- L11 PtCu, r2SCAN structure: HSE06 + Boltzmann transport with a constant mean free path (remark: the same calculation in r2SCAN missed its lab check; the mean Hall coefficient's sign depends on the scattering that is assumed; so anisotropic that a polycrystal's value can lie far from the mean) ordinary R_H (B ∥ a, B → 0, 295 K) -0.497 ×10⁻¹⁰ m³/C, normal Hall coefficient at 295 K in a weak magnetic field parallel to c (negative for n-type conduction) 0.695 ×10⁻¹⁰ m³/C, ordinary R_H at 295 K (low-field limit, directional average, negative if electron-like) -0.100 ×10⁻¹⁰ m³/C
- C (carbon) (space group Fd3̄m), B–vacancy pair (V_C–B_C), in the lowest form on its migration path: r²SCAN (remark: this method missed its lab check) minimum principal component of the elastic dipole tensor, charge state -1, Fermi level at the valence band maximum (positive for expansion) -8.1 eV, middle principal elastic dipole moment at charge -1, Fermi level at VBM (sign convention: positive expands the crystal) 9.3 eV, highest elastic dipole principal value for the defect with charge -1, Fermi level at the top of the valence band (expansion positive) 9.3 eV
- native oxide of molybdenum, modeled as amorphous MoO₃ with 4.1 OH per nm², MoO2Br2 adsorbed, 1.46 nm² cell: transition-state theory on optB88-vdW//r2SCAN+rVV10 (remark: not checked against measurements; one patch of a glass that a learned potential made) Arrhenius E_a for molecular desorption at 250 °C 0.88 eV, decadic logarithm of the molecular desorption rate constant in s⁻¹ at 150 °C 7.2, decadic logarithm of the molecular desorption rate constant in s⁻¹ at 250 °C 9.2, decadic logarithm of the molecular desorption rate constant in s⁻¹ at 350 °C 10.6, decadic logarithm of the molecular desorption rate constant in s⁻¹ at 450 °C 11.5
- AlN, layered hexagonal, buckling suppressed by constraint, cation-site dopants Zn (25%) and Ta (12.5%), stress-free, one quasi-random Al30Zn12Ta6N48 cell: r2SCAN+rVV10 average Bader charge per Al atom 2.52 e, average Bader charge per Ta atom 2.55 e, average Bader charge per Zn atom 1.15 e, average Bader charge per N atom -2.18 e
- NiSi (nickel monosilicide) (space group Pnma), Co diffusing by the vacancy mechanism, on Ni's site, paired with a vacancy of Ni, axes b < a < c: optB86b-vdW on r2SCAN geometries (remark: the same calculation in r2SCAN missed its lab check) activation energy for diffusion with a frozen-in vacancy concentration 2.51 eV
- CH on S's site in free-standing monolayer 1T-HfS2: dielectric-dependent range-separated hybrid r2SCAN most stable charge state for E_F at midgap -1 e, most positive thermodynamically stable charge 1 e, most negative thermodynamically stable charge -1 e
- gas-phase abstraction Mo(PhEt)2 + OH → Mo(cyclo[C(CHCH3)CHCHCHCHCH])(PhEt) + H2O, PhEt: ethylbenzene: PW6B95-D3(BJ)//ωB97X-D3(BJ) (remark: the same calculation in ωB97M-V missed its lab check on transition metals' reaction enthalpies) ΔH_r(T = 298 K) -129.1 kJ/mol
- decomposition of adsorbed C₂H₅ to adsorbed CH₃ and adsorbed CH₂ on the Rh(111) surface: rev-vdW-DF2 (remark: not checked against measurements) reaction energy E_rxn, non-interacting separate adsorbates 0.04 eV
- Si₀.₅Ge₀.₅(100)(2×1) with one H per dimer atom, after H-to-Cl exchange of 4.9 H/nm², removal of one surface atom as GeCl(g), 1.23 nm² cell: r2SCAN+rVV10 (remark: not checked against measurements; an upper bound; one random arrangement of the alloy) ΔE_removal at the most favorable site found, with any ligands drawn from the surface 5.13 eV
- free-standing (110) film of 8 cation layers cut from zinc blende (F-43m) ZnO, indexed on a 4.5 × 4.5 × 4.5 Å cell, bare: HSE06 on r2SCAN+rVV10 geometries (remark: this method missed its lab check; the k-mesh can miss a band edge) ionization energy from the bulk VBM averaged over both surfaces 7.03 eV
- Al,Ti-codoped t-HfO₂ (P42/nmc) with 12.5% Al and 6.25% Ti on the cation sublattice and 3.12% of O sites vacant for charge compensation, stress-free, one quasi-random Hf26Al4Ti2O62 cell: HSE06 (remark: the same calculation in r2SCAN+rVV10 missed its lab check; the tetragonal cell is distorted, and is tetragonal only on average) direction-averaged clamped-strain static permittivity 26.6, lowest principal static κ at fixed strain 19.1, intermediate principal low-frequency dielectric constant at constant strain, ionic plus electronic 27.7, ε_max^S (static, largest principal value) 33.1
- MoP (molybdenum phosphide) (space group P6̄m2), freestanding 1.75-nm-thick (0001)-oriented thin film, 11 atomic layers, both faces Mo-terminated, with 5.5 H atoms/nm² adsorbed in an ordered layer on the top face, 300 K, current along [11-20]: RPBE on rescaled r2SCAN geometries (remark: not checked against measurements) ballistic conductance per unit width at E − E_F = -0.2 eV 12.8 G₀/nm, ballistic conductance per unit width at E − E_F = -0.1 eV 11.8 G₀/nm, ballistic conductance per unit width at E − E_F = +0.1 eV 11.5 G₀/nm, ballistic conductance per unit width at E − E_F = +0.2 eV 11.9 G₀/nm
- non-crystalline Ga₂O₃, O atom (bonded to 3 Ga at 1.85 to 2.16 Å), defect-free, quenched sample 1: HSE06 on r2SCAN geometries (remark: such values missed their lab check; a learned potential made the glass) NQCC C_Q for ¹⁷O -4.89 MHz
- rock-salt MgO with 2 Sr for Mg in 16 formula units, one quasi-random cell, stress-free, space group Fmmm: r2SCAN+rVV10 (remark: not checked against measurements) O character of the VBM 0.95, Mg character of the CBM 0.46, O character of the CBM 0.45, Sr character of the CBM 0.09
- breakdown of Mo(C₆H₆)(CO)₃* into Mo(CO)₃* and C₆H₆* on an Mo(110) surface carrying a preadsorbed O layer of 11.4 atoms per nm², 1.75 nm² cell: harmonic transition-state theory on optB88-vdW//rev-vdW-DF2 (remark: the same calculation in rev-vdW-DF2 missed its lab check on clean surfaces' barriers; the layer rearranges into a higher form than its reference, and a lower one may exist; the layer has a lower arrangement that the search missed; the surface itself rearranges; only an estimate, as no saddle converged) lg(k_fwd/s⁻¹) at 200 °C -11.1, lg(k_fwd/s⁻¹) at 300 °C -6.9, lg(k_fwd/s⁻¹) at 400 °C -3.8, log10 of the reverse rate coefficient in s⁻¹ per surface site at 300 °C, for unit coverages of the reacting species -8.1
- gas-phase reaction WCl5 + SiH3NHSiH3 → W(N(SiH3)2)Cl4 + HCl, second reactant: a molecular model of an imide bridge; surface modeled: silicon nitride: ωB97X-D3(BJ) entropy of reaction at 298 K and 1 bar -42.8 J/(mol K), ΣZPE(products) − ΣZPE(reactants) -7.3 kJ/mol
- hydroxylated (111) surface of MgO with a bridging OH coverage of 13.1 nm⁻², Si atom (in C3H9Si; bonded to 3 C, and to O of the surface) of the adsorbed product of the step O-H* + SiMe3(NMe2) → O-SiMe3* + HNMe2, coverage 1.09 per nm²: PBEsol ΔSCF on r2SCAN+rVV10 geometries (remark: its lab check passed, but had no case like this; the product may have lower forms) silicon 2p3/2 ionisation energy referred to the adsorbate-free surface's vacuum level after calibration against a single measured line 104.13 eV
- GaAs (gallium arsenide) (space group F4̄3m), in tension along [110], other stresses relaxed: GGA-PBEsol true tensile stress at 1% strain 1.12 GPa, true tensile stress at 2.5% strain 2.61 GPa, true tensile stress at 5% strain 4.89 GPa, true tensile stress at 7.5% strain 6.82 GPa, true tensile stress at 10% strain 8.44 GPa, true tensile stress at 12.5% strain 9.75 GPa
- CH₃C(CH₂)OH* on Co(0001): r2SCAN+rVV10//rev-vdW-DF2 (remark: the same calculation in rev-vdW-DF2 missed its lab check) E_ad (negative = bound) -1.31 eV, E_form (ref. CH₄(g), H₂O(g), H₂(g)) 2.41 eV
- gas-phase DEA reaction GeCl₃(NSi₂H₆) + e⁻ → GeCl₂(NSi₂H₆)⁻ + Cl: ωB97M-V//ωB97X-D3(BJ) (remark: not checked against measurements) reaction threshold energy from thermochemistry at 0 K 0.26 eV
- amorphous multicomponent oxide with In, Ga and Zn cations in a mole ratio of 1:1:2, O atom (bonded to 1 In, 1 Ga and 1 Zn; 3.79 Å from the defect) at interstitial H (charge +1; as a hydroxyl; nearest metals Ga at 2.4 Å, Zn at 2.5 Å, Ga at 3.2 Å, In at 3.3 Å and In at 3.6 Å): LAK on r2SCAN geometries (remark: such values missed their lab check; a learned potential made the glass) NQCC C_Q for ¹⁷O 3.63 MHz
- regular Si-O bond near the interface of HfO2/SiO2 on Si0.75Ge0.25(001) strained to Si, 0.5 Å into the amorphous SiO2 from interface 1, the upper (001) face of Si0.75Ge0.25 against SiO2, total charge 0, reaction: Si-O + H2O → Si-OH + H-O: r2SCAN + transition-state theory with a kT/h prefactor (remark: one path at one site in one model; the end differs between HSE06 and r2SCAN; not checked against measurements) common logarithm of the zero-point-corrected back-reaction rate in s⁻¹ at 125 °C 6.0, common logarithm of the zero-point-corrected back-reaction rate in s⁻¹ at 400 °C 9.0
- titanium on the Sc sublattice at the Σ5 (210)[001] symmetric tilt grain boundary in L1₂-ordered Al₃Sc, 0.89 solute atoms per nm²: RPBE (remark: not checked against measurements) E_seg at the most stable site vs. the same site type in bulk Al₃Sc (negative if bound) -0.05 eV
- a rearranged form of amorphous InGaZnO4 with OH, after adsorbing 1.7 HF per nm², 1.16 nm² cell: r2SCAN+rVV10 (remark: a rebuilt layer, which a real surface needn't reach; one patch of a glass that a learned potential made) mean QTAIM (Bader) atomic charge of added H bonded to 1 O 0.61 e, average H-O distance for added H with 1 bonded O neighbors 0.977 Å